Calculated properties

1. cubic PtAl2 intermetallic (space group Fm-3m, No. 225), fluorite structure, uniaxial tension along [221], all other stress components relaxed: r²SCAN (remark: past the first instability in r2SCAN) strain energy (at 25% tensile strain) 287.4 meV/atom, strain energy (at 27.5% tensile strain) 331.6 meV/atom, strain energy (at 30% tensile strain) 376.4 meV/atom, strain energy (at 32.5% tensile strain) 420.4 meV/atom
2. Si0.5Ge0.5(100)-(2 × 1) with singly H-capped dimer atoms and 6.5 × 10¹⁴ cm⁻² of added O, recoil ejection of SiH from the surface, 1.22 nm² cell, 0 K, initial velocity along the outward normal given to the whole SiH unit, which is anchored by 3 Si-O bonds and whose Si sits 1.21 Å below the top atom: HSE06 on r²SCAN geometries (remark: not checked against measurements) frozen-atom removal energy (to take neutral SiH far away with every atom frozen) 14.69 eV
3. 4H-SiC(0001), with one OH on each top Si atom, ordered monolayer of the aminosilane C6H17NSi (O-H* + R-SiMe2(NMe2) → O-SiMe2R* + HNMe2, R = ethyl), 3.05 molecules per nm², 1 per cell: BEEF-vdW on rev-vdW-DF2 geometries (remark: not checked against measurements; on the hexagonally stacked one of this polytype's two terraces) reaction energy per molecule (from the uncoated surface and the gas, negative if favourable) -0.16 eV
4. hexagonal tantalum nitride (TaN) (space group P-6m2, No. 187), WC structure, sheared on the (11-20) plane in the [0001] direction, all other stresses zero: r²SCAN strain normal to the plane (at 1.4% shear strain) 0.0 %, strain normal to the plane (at 3.5% shear strain) 0.1 %, strain normal to the plane (at 7% shear strain) 0.4 %, strain normal to the plane (at 10.5% shear strain) 0.9 %, strain normal to the plane (at 14% shear strain) 1.5 %
5. monoclinic HfO2 (space group P21/c), C on O's site next to a vacancy of O, on the O site with 4 Hf neighbours at a mean 2.20 Å and the O site with 3 Hf neighbours at a mean 2.08 Å, net spin 0 μB at charge 0 and 1 μB at charge -1: r²SCAN (remark: such values missed their lab check) relaxation energy (charge 0, from the geometry of charge -1) 1.03 eV, Huang Rhys factor (charge 0, from the geometry of charge -1) 34, effective phonon energy (charge 0, along the 0/-1 configuration coordinate) 24 meV, relaxation energy (charge -1, from the geometry of charge 0) 0.95 eV, Huang Rhys factor (charge -1, from the geometry of charge 0) 32, effective phonon energy (charge -1, along the 0/-1 configuration coordinate) 24 meV
6. bare β-Si3N4(10-10), C atom (in a molecule with no bond to the surface; bonded to 3 H and Ga; C-Ga 1.92 Å) of intact adsorbed GaMe3, coverage 0.76 per nm²: r²SCAN+rVV10 (remark: partly dissociated, with a bond stretched by over 18%; at best metastable, as a reacted form is lower) bond length C-H 1.09 Å, height above the adsorbate-free surface's top heavy atom 5.4 Å
7. AbbA CbA PtSSe/GaS bilayer, PtSSe on top with its Se plane facing GaS, then Pt, then S, stacking order: bottom → top, anions: uppercase, in-plane lattices: strained to match: HSE06-D3(BJ) on r²SCAN+rVV10 geometries (remark: not checked against measurements) electrostatic potential step (vacuum above minus below) -873.4 mV
8. HfSiO4 (space group I41/amd), Al on Si's site next to Al on Si's site, charge -1, spin 1/2, about Cs symmetry, nucleus: Si with 4 O at 1.62 to 1.63 Å, 3.95 Å from the atom with the most spin: HSE06 (remark: this charge is never the stable one; the isotropic part lacks core polarization) principal ²⁹Si hyperfine value (smallest in size) 0.70 MHz, principal ²⁹Si hyperfine value (middle in size) 1.29 MHz, principal ²⁹Si hyperfine value (largest in size) 1.35 MHz